* MeSH adsorbed on bare TiN(100), coverage 0.86 per nm², intact: rev-vdW-DF2 shortest adsorbate–surface S–Ti distance 2.66 Å